chalcopyrite AgGaS2 in I-42d, +1.5% uniaxial strain along [001], other dimensions held / r2SCAN meta-GGA / total (electronic + ionic) dielectric constant 9.2; vs measured: unstrained AgGaS2 (chalcopyrite, I-42d): static permittivity = 8.37
ordered SnSe0.5S1.5 in R-3m, +2.4% biaxial strain in the (0001) plane, other dimensions held / DFT (PBEsol) (remark: doubtful) / total (electronic + ionic) dielectric constant 15.0
ScGa2AlN4 in Pmm2 / DFT (PBEsol) / total (electronic + ionic) dielectric constant 11.0
Rb4I3BrF4 in Amm2, +1.5% uniaxial strain along [001] / DFT (PBEsol) / total (electronic + ionic) dielectric constant 9.8